First-principles data

formula, symmetry, method, states at the Fermi level [per eV per atom]
monoclinic Li2Cu2NpTe4, C2/m, r2SCAN+rVV10, 0.30
hexagonal SrLaPd2Sb2, P6_3/mmc, r2SCAN+rVV10, 0.28
tetragonal Ca2Au3Zn5, P-4m2, r2SCAN, 0.37
orthorhombic Ba2Ga3Si, Fmmm, r2SCAN, 0.40
rhombohedral Sc3Rh4Cu, R-3m, r2SCAN, 0.39
monoclinic Ba3AgGa, C2/m, r2SCAN, 0.80
trigonal La3SbSe2, P-3m1, r2SCAN+rVV10, 0.45
GdZnTl, P63/mmc, r2SCAN, 0.44